With HSE06 hybrid DFT, we obtain for a neutral Si vacancy (site 6 of 7) in SnSi7C2 (Cm) (30-atom cell) a mean density of states in a window of roughly ±0.4 eV centred on EF of 0.020 states/eV per atom.
With TM, we obtain for a neutral O vacancy (V_{O}) in cubic Sr2MoAlO6 (Fm-3m) (40-atom cell) a mean density of states in a window of roughly ±0.4 eV centred on EF of 0.282 states/eV per atom, a degree of spin polarisation around EF of 79.87 %, a net μ_spin per cell of 6 μB and a maximum atom-resolved spin moment of 1.654 μB.
With AM05, we obtain for ZrCoGe (P4/nmm) a mean density of states in a window of roughly ±0.4 eV centred on EF of 0.770 states/eV per atom.
With r2SCAN-L, we obtain for Heusler ScPd2Pb a mean density of states in a window of roughly ±0.4 eV centred on EF of 0.501 states/eV per atom.
Calculations on a neutral Mo vacancy (next to 12 Fe, 1 Mo and 3 Ru) in Mo3RuFe8 (P3m1) (36-atom cell) with DFT (PBEsol) (remark: doubtful) yield a mean density of states in a window of roughly ±0.4 eV centred on EF of 1.224 states/eV per atom.
With HSEsol, we obtain for substitutional In on the Ru site (In_{Ru}) (14-fold site) in tetragonal Ru2PtNiAl4 (P4mm) (1 in 8) a mean density of states in a window of roughly ±0.4 eV centred on EF of 0.212 states/eV per atom.
With HISS, we obtain for a neutral Ti interstitial in HfTi4N4 (I4/m) (36-atom cell) a mean density of states in a window of roughly ±0.4 eV centred on EF of 0.347 states/eV per atom.
Calculations on NbRhNi2 (P4/mmm) with WC yield a mean density of states in a window of roughly ±0.4 eV centred on EF of 0.653 states/eV per atom.
Calculations on substitutional S on the P site (S_{P}) in tetragonal Ca2Ni4PAs3 (P-4m2) (1 in 4) with DFT (PBEsol) yield a mean density of states in a window of roughly ±0.4 eV centred on EF of 0.566 states/eV per atom.
Calculations on Sn substituting for Al in Ti4Al (C2/c) (1 in 6) with HSE06 hybrid DFT (remark: doubtful: the average over energy may be far from the value at the Fermi level itself, and can even change the other way) yield a mean density of states in a window of roughly ±0.4 eV centred on EF of 0.762 states/eV per atom.
Calculations on CaAu6Zn6 (C2/m) with r2SCAN+D3(BJ)-ATM yield a mean density of states in a window of roughly ±0.4 eV centred on EF of 0.276 states/eV per atom.
Calculations on substitutional Ga on the Al site (Ga_{Al}) (site 2 of 2) in trigonal La9Al3N2 (P-3m1) (1 in 6) with rev-vdW-DF2 yield a mean density of states in a window of roughly ±0.4 eV centred on EF of 0.831 states/eV per atom.